Task: estimate the r2SCAN0 result for calcite-type iron(III) borate (remark: in its own antiferromagnetic order).
Answer: net magnetic moment μ 0.00 μ_B/atom

Q: What does DFT-r2SCAN give for BaCrO4 [Pnma]?
A: The C33 is 107 GPa, the C44 is 1.6 GPa and the C66 is 18.1 GPa.